Calculated properties

Formula & Space group & Functional & Voigt–Reuss–Hill shear modulus [GPa] & E$_{Hill}$ [GPa] \\
\hline
C1 Hf2 N2 Ti1 & Imm2 & SevenNet-l3i5 (machine-learned potential) & 138.2 & 347.8 \\